r2SCAN, with independent particles predicts that tantalum vanadium phosphide (TaVP4) in Cm (gap: HSE06) has a thickness for OD 3 at 193 nm of 37 nm, a film refractive index at 193 nm of 1.96 and an imaginary refractive index k of the film at 193 nm of 2.82.
r2SCAN+rVV10 predicts that GeSi3S8 in P-4 (temperature: 300) has a lattice thermal conductivity κL in the c direction at room temperature from the phonon BTE with the r2SCAN functional of 10.43 W m-1 K-1.
DD-r2SCANH predicts that AlHF2 in C2/c has a difference between the lowest direct and fundamental band gaps (E_dir − Eg) in DD-r2SCANH of 0.00 eV.
r2SCAN+U predicts that potassium iron oxide (K3Fe2O4) in Fdd2 has a total magnetic moment per atom of 0.1 μB per atom.
DFT-r2SCAN predicts that the (11-1) surface of B4C in Cm (remark: may be polar) has a surface energy of 3.5 J/m^2.
DFT-r2SCAN predicts that Ru2TiGe in P4/mmm has a density of 9.60 g/cm3, a ΔE vs. competing phases of 171 meV atom⁻¹, a cohesive energy (E_coh) of 5.88 eV/atom and a density of states at the Fermi energy of 0.24 per eV per atom.
DFT-r2SCAN gives the CuB3S4 (0 0 1) surface in C2/m a surface energy of 0.5 J/m^2.
DFT-r2SCAN predicts that molybdenum aluminum silicide (MoAlSi) in P3112 has an average volume per atom of 14 Å3/atom.